Computed values

When tetragonal strontium tungsten oxide is calculated with HSE06@PBE, the calculated smallest direct gap is 6.348 eV.

When the (100) surface of TiNbO4 in Cmmm (6.6 Å film) is calculated with DFT-PBE, the density of states within about 0.2 eV of the Fermi level is 0.442 states/eV per atom.

We ran DFT-PBE on Al$_{Zn}$ in ordered Mg$_{0.75}$Zn$_{0.25}$O in P4/mmm (site fraction 1/4) and found that its substitution energy is -1.44 eV.

We ran WC on Va$_{W}^{0}$ in δ-tungsten mononitride in P$\bar{6}$m2 (36-atom supercell, W-rich conditions) (remark: doubtful: it includes the strain energy of another functional's geometry) and found that its formation energy is -2.42 eV.

We ran PBE+D3(BJ) on Ga$_{6}$Te$_{4}$SeS in Cm and found that its calculated band gap is 0.82 eV.

We ran DFT-PBEsol on B$_{2}$PN in P$\bar{4}$m2 and found that its density is 3.212 g/cm³, its mean distance to the nearest neighbour is 1.728 Å, its mean distance from N to its 4 nearest neighbours is 1.674 Å and its mean distance from P to its 4 nearest neighbours is 1.888 Å.

We ran DFT-PBEsol on Te$_{S}^{0}$ in GaCuSTe in R3m (28-atom simulation cell) and found that its calculated gap between filled and empty levels is 0.000 eV.

When Sc$_{3}$S$_{2}$N in Immm is calculated with DFT (r2SCAN), the calculated band gap is 0.00 eV.